DFT results

When the (100) face of RuNi2Si6 (I4/mmm, no. 139) (3.9 Å film) is calculated with DFT (PBE), the surface energy is 1.29 J/m².
We ran DFT (PBE) on a neutral Ga interstitial in ordered Ga0.2Al0.8Sb (Cm, no. 8) (30-atom cell, from the pure elements) (remark: doubtful) and found that its formation energy is 1.43 eV.